First-principles data

## Ti2Nb3Mo4 [P-3m1]
DFT (r2SCAN) results
electrons per atom (filled shells, Ti 3d): 2.8
band centre from the Fermi level (filled shells, Ti 3d): -1.45 eV
electrons per atom (filled shells, Nb 4d): 4.3
band centre from the Fermi level (filled shells, Nb 4d): -1.96 eV
electrons per atom (filled shells, Mo 4d): 5.3
band centre from the Fermi level (filled shells, Mo 4d): -1.86 eV